Calculations on monolayer MoSSe (Se side down) on HfTe2 with r²SCAN+rVV10 yield an ideal work of separation (unrelaxed) of 0.267 J/m2, an interface distance d of 3.605 angstrom, a work function Φ of the contact of 4.884 eV and a vacuum-level shift ΔE_vac upon sheet adsorption of 0.707 eV.